Computed values

Task: estimate the LDA result for Zn₆N [P-31m].
Answer: density of states N(E) averaged over approximately EF ± 0.2 eV 0.289 states/eV per atom

Q: What does WC give for MnTiVSe₄ [Cm] (AFM ↑↓↑↓)?
A: The density of states N(E) averaged over approximately EF ± 0.4 eV is 0.663 states/eV per atom, the maximum spin magnetic moment on a single atom is 3.428 μ_B and the ΔE vs. the calculation with initially parallel spins is -16.48 meV per Mn atom.

Task: estimate the LDA result for SrHfTeO₆ [P312] (remark: doubtful).
Answer: hole effective mass (harmonic mean over directions) 4.960 m_e

Q: What does PBEsol give for CsRbLi₂GeO₄ [P-1]?
A: The formation energy is -1.9 eV atom⁻¹.

Task: estimate the mTASK result for Be₂BO₃H [R-3c] (+3% isotropic strain within the (0001) plane).
Answer: hole effective mass (harmonic mean over directions) 1.742 m_e

Q: What does LDA give for ordered GeSe₀.₅Te₀.₅ [Cm] (+1.5% isotropic strain within the (001) plane)?
A: The volume per atom is 24 A^3/atom.

Q: What does r2SCAN give for LuAu₂ [P6/mmm] (+1.2% strain applied along the [0001] axis)?
A: The density of states N(E) averaged over approximately EF ± 0.2 eV is 0.561 states/eV per atom, the mean carrier speed at the Fermi energy is 6.253 10⁵ m/s, the ΔE vs. the undeformed cell is 1.071 meV per atom and the tension-positive uniaxial stress is 1.284 GPa.

Q: What does PET-OMat-S+D3(BJ) (machine-learned potential) give for Ga4Se3S [Cm] (Cm order with 44% unlike pairs)?
A: The total energy with respect to the Cm configuration with 39% unlike-atom pairs is -1.233 meV per atom.

Task: estimate the r2SCAN result for TaCo [P4/nmm] (remark: doubtful: a missing or small moment may come from starting with too little spin, or none).
Answer: formation energy 0.0 eV atom⁻¹

Task: estimate the r2SCAN result for LuMn₂Sn₂ [I4/mmm] (remark: not the ground state).
Answer: density ρ 7.890 g cm⁻³, avg. NN distance rNN 2.821 Å, unit cell dimension a 4.252 Å, lattice parameter c 12.16 Å and avg. NN distance at the Sn site (5 neighbors) 2.710 Å

Task: estimate the r2SCAN result for Tl2SnCl6 [Fm-3m].
Answer: unit cell dimension a 10.00 Å, density ρ 4.912 g cm⁻³ and avg. NN distance rNN 2.686 Å
Experiment gives Tl2SnCl6 (Fm-3m) a = 9.99 Å (K2PtCl6 type (J1_1)).

Q: What does WC give for SrNiGa₆ [P4/mmm]?
A: The density of states N(E) averaged over approximately EF ± 0.2 eV is 0.305 states/eV per atom.

Task: estimate the WC result for Cs₂NiF₄ [I4/mmm].
Answer: maximum spin magnetic moment on a single atom 1.610 μ_B

Q: What does HSE12s give for ZrPt6Cu [P4/mmm] (at 16 GPa)?
A: The density of states N(E) averaged over approximately EF ± 0.2 eV is 0.580 states/eV per atom.

Q: What does r2SCAN give for Al6GaP4As3 [R3m] (+0.8% biaxial strain in the (0001) plane)?
A: The calculated band gap is 1.5 eV.

Q: What does r2SCAN+D3(BJ) give for WSSe [P-3m1]?
A: The volume per atom is 19 A^3/atom.

Q: What does HSE06 give for Be₂Zn₃S₃Te₂ [R3m]?
A: The volume per atom is 21 A^3/atom.

Q: What does r2SCAN give for Nb₂Se₃ [P2₁/m] ([001]–[010] shear strain: +4.5%)?
A: The density of states N(E) averaged over approximately EF ± 0.2 eV is 0.465 states/eV per atom, the ΔE vs. the undeformed cell is 6.023 meV per atom and the shear stress σs is 2.063 GPa.

Q: What does LDA give for Mn6SSe4Te [P3m1] (on the lattice of Zn6SSe4Te)?
A: The calculated band gap is 0.0 eV.

Q: What does HSE06 give for orthorhombic PbO (+2% strain applied along the [010] axis)?
A: The strong-absorption onset (α = 10 μm⁻¹) is 3.509 eV, the R at 589 nm is 18.05 %, the n at 589 nm is 2.477, the extinction coefficient k at 589 nm is 0.000, the n at 193 nm is 1.887 and the extinction coefficient k at 193 nm is 1.440.
As measured, unstrained PbO (massicot, Pbcm) has a refractive index of 2.61 (at 589 nm).

Q: What does AM05 give for Zr6N6TeS2 [P-31m]?
A: The volume per atom is 15 A^3/atom.

Q: What does PBEsol give for MgZnGa2Al2O8 [Imm2] (-1.5% biaxial strain in the (001) plane)?
A: The electron band mass is 0.31 m_e.

Q: What does HSE06 give for BaCaScTiO₆ [F-43m] (at the lattice parameters of BaSrScTiO₆)?
A: The calculated band gap is 0.0 eV.

Task: estimate the PBEsol result for CoSn₈ [P-62m].
Answer: incompressibility 55 GPa